{"formula": "BaSrCaMoO6", "sg": "No. 216", "xc": "r²SCAN", "density [g cm⁻³]": 5.239, "mean nearest-neighbour distance [Å]": 2.157, "mean interatomic distance between barium and its 12 nearest neighbouring atoms [Å]": 2.952, "mean interatomic distance between strontium and its 12 nearest neighbouring atoms [Å]": 2.952}
{"formula": "marcasite-type RuSb2", "case": "neutral Va(Ru) center, 24-atom cell, Sb-rich", "xc": "GGA-PBE", "remark": "doubtful: it includes the strain energy of another functional's geometry", "formation energy [eV]": 1.1}
{"formula": "YCI", "sg": "No. 12", "case": "sheet, 2 layers", "xc": "r²SCAN", "mean density of states in a window of roughly ±0.2 eV centred on EF [states/eV per atom]": 0.297}
{"formula": "Fe3Co", "sg": "No. 123", "xc": "GGA-PBE", "a-axis lattice constant [Å]": 4.036, "unit cell dimension c [Å]": 2.841}